Calculated properties

We ran PBEsol+DMFT at 600 K with a fixed double counting on Sr3Ni7N4 (Immm) and found that its magnetic-ion character at the poorer band edge in DMFT, set to 0 if gapless or if a wide band determines the gap is 0.00 %.

When NiAgBi2 (P-3m1, trigonal) is calculated with r²SCAN+rVV10, the D_calc is 10.96 g/cc, the decomposition energy (negative if stable) is 40 meV/atom, the cohesive energy per atom is 3.26 eV/atom and the total density of states (TDOS) at E_F is 0.36 per eV per atom.

When SmNpO4 (Fddd, orthorhombic) is calculated with DFT (r2SCAN) (remark: 4f moments left out; the magnetic order is undecided), the magnetization M is 0.33 μ_B/atom.

When ordered CdTe0.25Se0.25S0.5 (I-4, tetragonal) is calculated with r²SCAN+rVV10, the gravimetric O2 uptake in the first step is 17.8 %.

We ran DFT (r2SCAN) on Rh4InAs3 (Pm) and found that its magnetization M is 0.00 μ_B/atom.

When Mg4Cu (P4/nbm, tetragonal) is calculated with DFT (r2SCAN), the D_calc is 2.55 g/cc, the decomposition energy (negative if stable) is 118 meV/atom, the cohesive energy per atom is 2.09 eV/atom and the total density of states (TDOS) at E_F is 0.41 per eV per atom.

When V2CP MAX phase (P6_3/mmc, hexagonal) is calculated with r²SCAN+DMFT at 600 K with a fixed double counting, paramagnetic, the DMFT bandgap E_g in the PM phase is 0.0 eV, the m*/m_band (DMFT) is 1.18, the DMFT Sommerfeld coefficient C_el/T per formula unit is 4.6 mJ/(mol K²), the largest instantaneous local magnetic moment along one axis from DMFT is 1.74 μB and the DMFT long-time local moment along one axis in the paramagnetic state, maximum over sites is 0.09 μB.

We ran DFT (r2SCAN) on the (101) surface of Na2HgGeSe4 (I-4) and found that its surface formation energy is 0.23 J m⁻².

We ran hybrid DFT (HSE06) on CaSeO3 (P2_1/c, monoclinic) and found that its calculated E_g^dir is 6.07 eV.

When the (100) surface of BaCaTe4 (I422) is calculated with DFT (r2SCAN), the surface formation energy is 0.35 J m⁻².

We ran r²SCAN+rVV10 on Bi3In2Se7I (Pnma, orthorhombic) and found that its incompressibility is 30 GPa.

When FeCrTeO6 (P4_2nm, tetragonal) is calculated with r²SCAN+U, the max. atomic moment is 4.01 μB, the magnetization is 0.24 T and the FM stabilisation energy against the most favourable competing order is -44 meV per magnetic atom.